Sc<sub>2</sub>Ge<sub>2</sub>Se<sub>5</sub> (space group P-3m1) | LDA (VWN) | effective mass of electrons 0.22 m0
scheelite-type AgReO<sub>4</sub> | r²SCAN | effective mass of electrons 1.10 m0
Na3Li3Sb2 (space group P3m1), on the lattice of Na3Li3As2 | GGA-PBE | effective mass of electrons 0.35 m0
GaAlSb<sub>2</sub> (space group P3m1), +1.5% strain along [11-20], no Poisson relaxation | PBE+D3 | effective mass of electrons 0.04 m0
Sc<sub>2</sub>InAl<sub>3</sub>Cd<sub>3</sub>O<sub>12</sub> (space group Cm) | LDA | effective mass of electrons 0.37 m0
Pb2TiHfO6 (space group P4/mmm) | GLLB-SC (remark: doubtful) | effective mass of electrons 0.98 m0
Ge2SiN4 (space group I-42d), +2% biaxial strain in the (001) plane, other dimensions held | LDA | effective mass of electrons 0.30 m0
Mo<sub>4</sub>S<sub>3</sub>Se<sub>4</sub>Te (space group Cm), +1.6% strain applied along the [010] axis | GFN1-xTB (tight binding) | effective mass of electrons 0.78 m0
Mg<sub>4</sub>SnSiO<sub>8</sub> (space group P3m1) | GGA-PBE | effective mass of electrons 0.43 m0
Ba<sub>2</sub>ZrTiO<sub>6</sub> (space group Amm2) | GGA-PBE | effective mass of electrons 0.73 m0
MnBr<sub>2</sub> (space group C2/m), -0.8% biaxial strain parallel to (001) | rVV10 (remark: doubtful) | effective mass of electrons 1.91 m0
Ba<sub>3</sub>ZrSn<sub>2</sub>O<sub>9</sub> (space group P-3m1) | r²SCAN | effective mass of electrons 0.35 m0